Calculated properties

clean (101) surface of TiO₂ (anatase, I4_1/amd), etch step SOCl2(g) → Cl (on 1 Ti) + SOCl (on 1 O and 1 Ti) (SOCl2 breaking its S-Cl bond), computational cell spanning 1.16 nm² in the surface plane by r2SCAN+rVV10 → scissile Cl–S bond length in the transition structure 2.61 Å